Simulation summary

AgCuHgSiSe4 [I-4], zinc atom occupying a mercury lattice site, 1 out of 4 | SevenNet-l3i5 (machine-learned potential) | substitution energy E_sub: -0.7 eV
AuCu4Sn3 [Pmm2], zinc atom occupying a gold lattice site, 1 out of 4 | r²SCAN | substitution energy E_sub: 0.0 eV
Sr2AgGa3 [Fmmm], zinc atom occupying a gallium lattice site (site 1 of 2), 1 out of 18 | HSE | substitution energy E_sub: 0.5 eV
ZrAuGa [Pnma], silicon atom occupying a gallium lattice site, 1 out of 8 | r²SCAN | substitution energy E_sub: -0.1 eV